Calculated properties

1. SnGeSb4Te8 [#12], neutral antimony-on-tellurium antisite (site 1 of 4), calculated in a cell of 42 atoms: r2SCAN+rVV10 computed largest eigenvalue gap in the neighborhood of the Fermi level 0.246 eV, computed gap between the highest occupied and lowest unoccupied levels 0.000 eV